PBEsol run on Hf2Sn (space group #140), fixed Hf2Ge cell finished: ρ_0 × λ (∥ c) = 14.28 10⁻¹⁶ Ω m²
PET-OMAD-S (machine-learned potential) run on Ti3CuB4 (space group #47) finished: min. optical phonon freq. at Γ (imag. as negative) = 172.7 1/cm
PBEsol run on Nb2PtPd (space group #139) finished: min. optical phonon freq. at Γ (imag. as negative) = 107.3 1/cm, ρ_ab (phonon-limited, 300 K) = 11.26 uOhm cm, c-axis ρ_e-ph at 300 K = 10.49 uOhm cm, dimensionless electron–phonon coupling λ_el-ph = 0.400, conduction-electron mean free path at 300 K = 7.799 nm
r2SCAN run on Cs2RbKI4 (space group #65) finished: max. Γ phonon freq. (computed cell) = 87.88 1/cm, formation energy referenced to the Cmmm phases of Rb3KI4 and Cs3KI4 = 11.62 meV/atom
PBEsol run on HfTaAlC (space group #187) finished: incompressibility = 176 GPa
revTPSS run on Mg2ZnO3 (space group P-6m2) finished: theoretical VBM–CBM gap = 1.89 eV
PBEsol run on K3TlBr4 (space group #221) finished: directionally averaged hole effective mass (harmonic mean) = 0.348 m_e, G_Hill = 7.93 GPa, VRH Young's modulus = 20.58 GPa, max. Γ phonon freq. (computed cell) = 121.1 1/cm, formation energy referenced to the Fm-3m phases of KBr and TlBr = -5.084 meV/atom, ν_VRH = 0.298
PET-MAD-S 1.6 (machine-learned potential) run on PtCoO2 (space group #166), (0001) in-plane biaxial strain of +2.4%, no out-of-plane cell relaxation (remark: without LO-TO splitting) finished: highest Γ-point phonon frequency = 684 1/cm [experiment: unstrained PtCoO2 (delafossite, R-3m): highest zone-centre phonon 728 cm⁻¹ (A1g, highest of Raman-active modes only, Raman scattering)]